First-principles data

formula & space group & system & method & remark & binding energy E$_b$ between the vacancy and the Br interstitial (zero-point vibrations omitted, positive if binding is favourable) [eV] & E$_b$(Br–vacancy) for interstitial Br (positive = bound, incl. r²SCAN ZPE) [eV] \\
\hline
AlNi & Pm$\bar{3}$m, no. 221 & V_Ni–Br complex, Br adjacent to 8 Al and 6 Ni & r²SCAN+rVV10 on rescaled r²SCAN geometries & not checked against measurements; the small cell strains the interstitial, raising its energy & 4.01 & 4.03 \\
Si$_2$Ti & Fddd, no. 70 & V_Ti–Br complex, Br with 4 Ti and 10 Si neighbors, one Si leaving its site to form the antisite Si_Ti & RPBE on rescaled r²SCAN geometries & not checked against measurements & 2.57 & 2.57 \\